Simulation summary

| crystal | symmetry | case | method | remark | enthalpy relative to the NiAs type structure [meV/atom] |
|---|---|---|---|---|---|
| PbGe | F-43m, #216 | under 4.5 GPa | DFT-r2SCAN | doubtful | 38.50 |